Calculations on Sr2CuGa (R3m, rhombohedral) with optPBE-vdW yield a density of states N(E) averaged over approximately EF ± 0.4 eV of 0.819 states/eV per atom.

With HSEsol+SOC, we obtain for the (100) facet of PbCdSnTe3 (Imm2, orthorhombic) (4.4 Å thin film) (remark: doubtful: it includes the strain energy of another functional's geometry) a γ_surf of 0.20 J/m^2.

With PBEsol, we obtain for the (001) facet of CaSn2Te3 (Immm, orthorhombic) (13.4 Å thin film) a CBM depth below vacuum of 4.57 eV.

Calculations on a neutral O vacancy (site 3 of 4) in MgCu2P2O8 (C2) (52-atom cell) with r2SCAN+D3(BJ) yield a net μ_spin per cell of 6 μ_B and a highest spin moment of any atom of 0.696 μ_B.

With r2SCAN, we obtain for a film, in (100) orientation, of Pt2ZnGa2 (thickness ≈ 14 Å, indices referred to the ordered cell, Sn substituted for the outermost Ga) a density of states N(E) averaged over approximately EF ± 0.2 eV of 0.269 states/eV per atom.

With mBEEF, we obtain for the neutral point defect He_i in aluminium antimonide (P42/mnm, tetragonal) (Al-rich case, periodic cell with 32 atoms) (remark: doubtful: it includes the strain energy of another functional's geometry) a defect formation energy of 0.41 eV.

Calculations on the (001) surface of Zr6NbRh5 (Immm) (6.9 Å film) with HISS yield a vacuum work function of 4.06 eV.

With MVS, we obtain for the (010) facet of MgAg5Ga6 (C2/m, monoclinic) (13.2 Å thin film) a vacuum work function of 4.40 eV.

With PBEsol+DMFT, we obtain for the point defect Au_Ir (14-fold site) in MgTi2CrIr2Al2 (P-4m2, tetragonal) (1 in every 8 substituted) a max. long-lived d moment (PM state) of 1.361 μ_B and a largest equal-time local magnetic moment of any d shell of 2.281 μ_B.

With PBEsol, we obtain for Ti5Ta (P-62m, hexagonal) a density of states N(E) averaged over approximately EF ± 0.4 eV of 1.417 states/eV per atom.

Calculations on Cs4CrSeS3 (Cm, monoclinic) with HSE06 yield a formation energy per atom of -1.07 eV/atom.

With PBEsol, we obtain for the (100) surface of RbCuF3 (I4/mcm) (5.9 Å film) a vacuum work function of 6.02 eV.

With PBEsol, we obtain for the (010) facet of strontium dioxide (C2/c, monoclinic) (7.6 Å thin film) a CBM depth below vacuum of 1.36 eV.

Calculations on the (11-20) facet of CsPtF6 (R-3m, rhombohedral) (8.0 Å thin film) with PET-MAD-S 1.6 (machine-learned potential) yield a γ_surf of 0.12 J/m^2.

With r2SCAN+D4, we obtain for Cu2In (Cmcm, orthorhombic) an average volume per atom of 14.7 Å³ per atom.

With HSE06, we obtain for the (100) facet of Zr2TiGa2 (P4/mbm, tetragonal) (3.5 Å thin film) (remark: doubtful: it includes the strain energy of another functional's geometry) a γ_surf of 2.14 J/m^2.